We ran DFT-r2SCAN on Pt2LuCa (Fm-3m, No. 225) and found that its net moment is 0.0 μB/atom.
When RhHF4 (P21/c, No. 14) is calculated with DFT-r2SCAN, the net moment is 0.0 μB/atom.